Computed values

Zr$_{2}$TiO$_{6}$ (space group No. 136) by r2SCAN-L => computed bandgap energy 2.72 eV
Sc$_{3}$Ga, (10$\bar{1}$0) slab, about 11 Å thick by HSE12s => computed bandgap energy 0.00 eV
ZrCuGa (space group Pnma), (010) surface, 6.2 Å film by HSE06 => computed bandgap energy 0.00 eV
MgCuP(10$\bar{1}$0) surface (space group No. 186), 10.2 Å film by sX-LDA => computed bandgap energy 0.16 eV
cubic potassium hexafluorogermanate(110) surface, 8.7 Å film by GAM => computed bandgap energy 6.31 eV
GaAl$_{2}$B$_{2}$N$_{5}$(010) surface (space group No. 44), 7.1 Å film by GW (G₀W₀@r2SCAN) => computed bandgap energy 3.34 eV
Hf$_{3}$Mo$_{2}$Pd(010) surface (space group No. 65), 6.9 Å film by HSE06 => computed bandgap energy 0.00 eV
TiAsS$_{4}$ (space group No. 10) by HSE06+D3(BJ) => computed bandgap energy 0.00 eV
SrPd$_{2}$In(10$\bar{1}$0) surface (space group No. 194), 11.9 Å film by MS1 => computed bandgap energy 0.00 eV
Y4SiSe3 (space group I4/mmm), (100) surface, 14.3 Å film by r2SCAN+SOC => computed bandgap energy 0.00 eV
ordered Rb$_{0.2}$K$_{0.8}$F, (110) slab, about 11 Å thick ({321} on the underlying cubic axes), with Cs for the outermost K by HISS => computed bandgap energy 6.74 eV
Pt$_{2}$NiAl$_{4}$ (space group No. 166) by LDA => computed bandgap energy 0.00 eV
RuPt$_{8}$ (space group No. 139) by vdW-DF-cx => computed bandgap energy 0.00 eV
CuNiO$_{2}$ (space group No. 12) by HSE06 => computed bandgap energy 0.00 eV [lab value: CuNiO2 (phase not stated): band gap 2.4 eV (sol-gel film, grain size 115 nm)]
Mg$_{4}$RhNi(110) surface (space group No. 123), 11.0 Å film by HSEsol => computed bandgap energy 0.00 eV
CsSr$_{2}$SbO$_{5}$ (space group No. 71) by mBJ => computed bandgap energy 4.08 eV
CuGe(10$\bar{1}$0) surface (space group No. 194), 13.1 Å film by r2SCAN => computed bandgap energy 0.00 eV
TiVO$_{4}$(010) surface (space group No. 11), 5.5 Å film by PBEsol+SOC (remark: doubtful: the gap is so narrow that the bands may be crossed or inverted) => computed bandgap energy 0.04 eV
CeCoC$_{2}$(010) surface (space group No. 9), 7.8 Å film by HSE06 => computed bandgap energy 0.00 eV
ordered ScAs$_{0.5}$Sb$_{0.5}$(110) surface (space group No. 123), 8.4 Å film by rMS-RPBEl => computed bandgap energy 0.00 eV
zinc-blende AlAs (space group F-43m), (110) surface, 10.0 Å film by PBE0@PBE => computed bandgap energy 2.09 eV [lab value: bulk AlAs (zinc blende, F-43m): band gap 2.15 eV (300 K, indirect)]
Ca$_{2}$PF (space group No. 59) by HSE06 => computed bandgap energy 1.94 eV
CoCu$_{8}$(101) surface (space group No. 139), 9.7 Å film by HSE06 => computed bandgap energy 0.00 eV
RhTeBr (space group No. 156) by evGW0@PBEsol => computed bandgap energy 1.42 eV
ordered Sc$_{2}$Se$_{1.5}$S$_{0.5}$Te (space group No. 8) by HSE06 => computed bandgap energy 0.89 eV
CdZn$_{5}$Se$_{4}$S$_{2}$ (space group No. 157) by HSE06 => computed bandgap energy 2.38 eV
La2Rh2In3 (space group C2/m) by HSE06 => computed bandgap energy 0.00 eV
VCr5 (space group Cmmm) by HSE06 => computed bandgap energy 0.00 eV
Cu3Au-type TiIr$_{3}$(311) surface, 3.5 Å film by PBEsol => computed bandgap energy 0.00 eV
LiSrBi (space group No. 129) by HSE12 => computed bandgap energy 1.36 eV
Pd$_{4}$AuSn(010) surface (space group No. 12), 7.9 Å film by HSE06 => computed bandgap energy 0.00 eV
SrMg$_{2}$F$_{6}$(11$\bar{2}$0) surface (space group No. 162), 7.9 Å film by HSE06 => computed bandgap energy 8.11 eV